Computed values

Formula; System; Functional; Remark; Result
a shorted capacitor of polar (Pca21) Hf0.5Zr0.5O2 (111) between V-ended VN(111) electrodes; 6 cation planes thick, ordered alloy, rock-salt VN strained to fit the film, abrupt single-domain model, polarization counted from cubic fluorite, at the interface that the polarization points away from; r2SCAN+rVV10; "not checked against measurements; the electrode is strained by up to 6.9%; an electrode reconstructed"; "areal density of contacts from the film's Zr to the electrode's V 19.9 per nm²; shortest length of contacts from the film's Zr to the electrode's V 2.81 Å; mean length of contacts from the film's Zr to the electrode's V 3.35 Å"
clean (001) surface of C54-TiSi2; "reaction MoO2Cl2 → MoO2Cl* + Cl* at a full inhibitor layer of acetylacetone (enol) (bound by Hacac → C5H7O2* + H*; 2.6 per nm²), 10 Pa gas pressure, 1.57 nm² cell"; transition-state theory on optB88-vdW//r2SCAN+rVV10; "not checked against measurements; from a constrained structure, not a true saddle; the adsorbed precursor is ionized, so this holds only at about one per cell; the inhibitors move aside, over an unknown barrier; the slab has a lower form; the top may be a constrained point on the way into the layer; with estimated vibrations"; "Arrhenius activation energy of the reaction from the adsorbed state (400 °C) 0.18 eV; log10 of the rate constant of the reaction from the adsorbed state in s⁻¹ (400 °C) 10.9; log10 of the forward rate per site in s⁻¹, ignoring the reverse reaction (400 °C) 4.1"
lone Cl2 molecule on substrate-free graphene with a C6 ring vacancy whose 6 perimeter carbon sites are occupied by oxygen; at the TS for diffusion through the layer; r2SCAN+rVV10; within the noise; "harmonic wavenumber of the guest with the sheet held still (4th highest mode) 49 cm-1; harmonic wavenumber of the guest with the sheet held still (5th highest mode, negative if imaginary) -28 cm-1; imaginary wavenumber along the path with the sheet held still 70 cm-1"
bond-breaking step that turns adsorbed CCN into adsorbed C2 plus nitrogen adatom on Co/Si-terminated CoSi(100); -; rev-vdW-DF2; not checked against measurements; reaction energy (each species adsorbed separately) 0.49 eV